ordered AlP0.5As0.5 (space group Cm) ((001) biaxial strain, ε = -0.8%) was studied in PET-OMat-S (machine-learned potential), where its volume equals 21.9 Å³ per atom.